Computed values

Q: What does ωB97X-D3(BJ) give for gaseous Fe(CO)4(PF3) (name: tetracarbonyl(trifluorophosphine)iron)?
A: The shortest distance from the central iron atom to a ligand carbon atom is 1.806 Å, the longest Fe(center)–C(ligand) distance is 1.811 Å, the R_Fe–P is 2.077 Å, the smallest C–Fe–C valence angle is 89 degrees, the maximum C-Fe-C angle is 179 degrees and the smallest angle subtended at iron by its carbon and phosphorus neighbours is 90 degrees.

Task: estimate the r²SCAN result for an O atom (bonded to 3 In and 1 Ga; 3.56 Å from the defect) at interstitial H (charge +1; as a hydroxyl; nearest metals In at 2.6 Å, In at 2.7 Å, In at 2.7 Å, Ga at 2.8 Å and In at 3.0 Å) in amorphous In-Ga-Zn oxide (In:Ga:Zn = 3:2:1) (remark: such values missed their lab check; a learned potential made the glass).
Answer: oxygen-17 quadrupolar coupling C_Q -3.88 MHz and asymmetry parameter of the nuclear quadrupole interaction 0.62

Task: estimate the HSE06 result for Re on Al's site in GaAl3P4 (P-43m) (an ordered alloy).
Answer: minimum stable charge q_min -1 e

Q: What does RPBE//rev-vdW-DF2 give for the reaction Ir(CH2CHCHCH2)(Cp)* → Ir(CH2CHCCH2)(Cp)* + H* on Ir(111) precovered with 5.6 CO per nm² (surface cell area 1.61 nm²) (remark: the barrier may be too low, as DFT didn't follow the whole path; any barrier to entering the layer is left out; the saddle is mainly another motion than the bond's breaking)?
A: The transition-state energy referenced to the vapour-phase reactant is 1.22 eV.

Task: estimate the r2SCAN+rVV10//rev-vdW-DF2 result for HCHO* dissociation to HCO* + H* on C6H6/Mo(110) with 1.7 C6H6 species/nm² (surface cell area 1.75 nm²) (remark: not checked against measurements).
Answer: ΔE_rxn (species adsorbed separately) -0.53 eV

Q: What does PBE0-D3(BJ)//ωB97X-D3(BJ) give for gaseous ScEt2(NH2) (name: amidodiethylscandium) (remark: not checked against measurements)?
A: The IE_v is 7.71 eV, the adiabatic ionization potential is 7.11 eV, the AEA with rearrangement upon electron attachment is 0.32 eV and the VDE of the anion after isomerisation is 0.67 eV.

Task: estimate the HSE06-D3(BJ)//r2SCAN+rVV10 result for the reaction O-H* + Zr(MeCp)2Me(OMe) → O-Zr(MeCp)2(OMe)* + CH4 (first ligand exchange) on monoclinic ZrO2(-111) hydroxylated to 4.5 bridging OH/nm² (1.33 nm² supercell) (remark: not checked against measurements; includes a rearrangement of the surface).
Answer: binding energy of the reactant to the surface (negative if bound) -2.05 eV

Q: What does r2SCAN+rVV10 + spin-orbit coupling give for S on Sb's site in free-standing monolayer antimonene (buckled honeycomb) (remark: such values missed their lab check)?
A: The E(1+/0) - E_VBM is 0.11 eV, the E_CBM - E(1+/0) is 1.12 eV, the absolute (+1/0) transition level (vacuum level = 0) is -4.69 eV, the E(0/1-) - E_VBM is 1.04 eV, the E_CBM - E(0/1-) is 0.20 eV and the absolute (0/-1) transition level (vacuum level = 0) is -3.77 eV.

Q: What does BEEF-vdW on rev-vdW-DF2 geometries give for an ordered monolayer of the thiol C6H6S (R-SH → RS* + H*, R = phenyl, H* on a surface anion) on pristine (110) face of RuO2 (packing density 2.55 molecules/nm², 1 per supercell) (remark: not checked against measurements; r2SCAN+rVV10's magnetism here may be an artefact; without spin, though the layer may be magnetic)?
A: The average reaction energy per adsorbate (uncoated surface and gas as reference, negative = favourable) is -2.05 eV.

Q: What does PBEsol ΔSCF on r2SCAN+rVV10 geometries give for a surface Hf atom (bonded to 4 O and 2 H; 0.9 Å below the adsorbate-free surface's top heavy atom) beside reacted SiH3(NiPr2) (split into C6H16NSi (on Hf and O) and H (on Hf)) on bare (001) surface of monoclinic HfO2 (θ = 0.95 nm⁻²) (remark: its lab check passed, but had no case like this; the surface is metastable, as it has a lower form; its calibration, in a metal, may not carry over; other products may be lower; less sure for a transition metal in a compound)?
A: The BE(Hf 4f7/2) relative to E_vac of the surface prior to adsorption (single-line experimental calibration) is 21.63 eV.

Q: What does PBEsol give for wurtzite AlN with Be on 16.7% of the cation sites and Si on 16.7% of the cation sites (stress-free, one quasi-random Al32Be8Si8N48 cell, uniform polarization reversal through the layered hexagonal structure) (remark: not checked against measurements)?
A: The transition-state energy for polarization switching, relative to the initial polar state is 267.2 meV per formula unit, the E_reversed − E_initial (dopants fixed in place) is 1.3 meV per formula unit and the spontaneous polarisation along c, taken as half the switched charge is 141.2 μC cm⁻².

Q: What does dielectric-dependent range-separated hybrid r2SCAN give for the Nb_W+C_Se complex, two substituents on neighbouring sites, in isolated free-standing monolayer 2H-WSe2 (remark: a charge is only barely stable; such values missed their lab check)?
A: The E(1-/2-) - E_VBM is 2.44 eV, the E_CBM - E(1-/2-) is 0.14 eV and the absolute (-1/-2) transition level (vacuum level = 0) is -3.33 eV.

Q: What does r2SCAN on HSE06 geometries give for the boron–beryllium complex (B_Si–Be_Si) in 4H-SiC (4H polytype, charge 0, spin 1/2, on the hexagonal site of Si and the hexagonal site of Si, about C1 symmetry, nucleus: C with 1 Be at 1.82 Å and 3 Si at 1.86 to 1.87 Å, with the most spin) (remark: the cell is far too small for this state; in a test radical the isotropic part was over 25% off the all-electron value)?
A: The ¹³C Fermi contact term a is 10.9 MHz and the ¹³C anisotropic hyperfine parameter b (A∥ = a + 2b) is 7.70 MHz.

Q: What does PBEsol give for the Ru impurity on the (111) surface of cubic Rh (Fm-3m) (unreconstructed vicinal (332) surface, close-packed B-type steps (triangular microfacet), terrace width 12.3 Å, Ru adatom in an fcc hollow site on the terrace, one per 8.0 Å of step length) (remark: not checked against measurements; on a coarse k-mesh)?
A: The E − E(adatom at its most stable terrace site) is 0.15 eV.

Task: estimate the r²SCAN result for an O atom (bonded to 2 In and 1 Ga at 1.82 to 2.23 Å) in a-In–Ga–Zn–O with cation ratio In:Ga:Zn = 2:3:1 (defect-free, melt-quenched sample 7) (remark: such values missed their lab check; a learned potential made the glass).
Answer: oxygen-17 quadrupolar coupling C_Q -3.16 MHz and asymmetry parameter of the nuclear quadrupole interaction 0.42

Task: estimate the RPBE result for diffusion of the interstitial C along the coincidence interface of C54 TiSi2(001) with Ta-terminated WC-type TaN(0001) (matched at 7:19 surface cells, rotated by 4.2°, TaN strained by -1.2% and -1.8%, with a the shortest axis and c the longest) (remark: the same calculation in r2SCAN missed its lab check; an idealized interface; not relaxed in its magnetic state).
Answer: ΔE_seg (reference: same defect in bulk TiSi2, negative = segregation favored) -2.14 eV

Task: estimate the HSE06 result for palladium incorporated on the aluminum sublattice (Pd_Al) in corundum (Al2O3) (charge -1, spin 1, about C3 symmetry, nucleus: Al with 6 O at 1.81 to 1.99 Å, 3.56 Å from the atom with the most spin, mean of 3 alike) (remark: the isotropic part lacks core polarization).
Answer: a_iso(²⁷Al) 1.13 MHz and axial part b of the aluminum-27 hyperfine interaction (A∥ = A_iso + 2b) 0.49 MHz

Task: estimate the r²SCAN result for migration of the N_O–V_O pair in zircon-type ZrSiO4 (path: the lowest for long-range travel, charge -1) (remark: a rival form or path lies close; not checked against measurements).
Answer: diffusion barrier at -1.5% volume change under isotropic (hydrostatic) strain 3.934 eV, diffusion barrier at +1.5% volume change under isotropic (hydrostatic) strain 3.532 eV, activation energy for migration under -2% biaxial strain in the (001) plane 3.931 eV, activation energy for migration under +2% biaxial strain in the (001) plane 3.525 eV, activation energy for migration in the most favorable orientation, uniaxially stressed along [100] to -1% strain 3.783 eV and activation energy for migration in the most favorable orientation, uniaxially stressed along [100] to +1% strain 3.672 eV

Task: estimate the HSE06 on r2SCAN geometries result for an O atom (bonded to 1 Ga and 3 Zn; 2.95 Å from the defect) at an O vacancy holding one H (charge +1; as H on metal; the missing O was bonded to 1 Ga and 3 Zn; nearest metals Zn at 1.7 Å, Zn at 2.1 Å, Zn at 2.2 Å, Ga at 3.0 Å and Zn at 3.4 Å) in gallium zinc oxide (amorphous, 1 Ga per 5 Zn) (remark: such values missed their lab check; a learned potential made the glass).
Answer: oxygen-17 quadrupolar coupling C_Q -4.08 MHz

Task: estimate the HISS result for osmium incorporated on the gallium sublattice (Os_Ga) in β-Ga2O3 (C2/m) (Ga site in a shell of 6 O, mean radius 2.00 Å, charge states +2 and +1 with net moments of 3 μB and 2 μB respectively) (remark: such values missed their lab check).
Answer: full width at half maximum of the emission band at 0 K for electron capture at charge +2 0.56 eV

Q: What does HSE06 give for an interstitial H atom near the interface of an Al2O3 layer on Si(001) (7.9 Å into the Si from interface 2, lower (001) face of Si against Al2O3, bonded to 2 Si at charge +1 and to 1 Si at charge -1) (remark: one site in one model; a metastable level; this method missed its lab check)?
A: The Et − Ev (0/-1), Si is 0.69 eV, the trap level depth Ec − Et for the 0/-1 transition, relative to Ec of silicon is 0.43 eV, the E(0/-1) − EV, with EV of amorphous Al2O3 is 4.09 eV and the E_CBM(a-Al2O3) − ε(0/-1) is 1.34 eV.

Task: estimate the HSE06 on r2SCAN geometries result for an In atom (bonded to 5 O; to 6 O without the defect; 2.56 Å from the defect) at an O vacancy (charge +2; the missing O was bonded to 3 In and 1 Ga; nearest metals In at 1.9 Å, In at 2.2 Å, Ga at 2.4 Å, In at 2.6 Å and In at 3.3 Å) in amorphous In-Ga oxide (In:Ga = 3:1) (remark: such values missed their lab check, which had only other elements; a learned potential made the glass; the sign means little, as η is near 1).
Answer: quadrupole coupling constant C_Q of ¹¹⁵In -178 MHz

Q: What does HSE06 on r2SCAN geometries give for an In atom (bonded to 7 O at 2.14 to 2.43 Å) in indium gallium oxide (amorphous, 1 In per 2 Ga) (defect-free, melt-quenched sample 3) (remark: such values missed their lab check, which had only other elements; a learned potential made the glass; the sign means little, as η is near 1)?
A: The quadrupole coupling constant C_Q of ¹¹⁵In is 113 MHz.

Task: estimate the HSE06 on r2SCAN+rVV10 geometries result for wurtzite ZnO doped with Hf (2.08% of cation sites), charge-compensated by cation vacancies (2.08% of cation sites) (zero pressure, single Zn46HfO48 SQS realization, lowest switching path found with all atoms free to move independently, 48 f.u.).
Answer: theoretical band-gap energy (at the transition state) 2.39 eV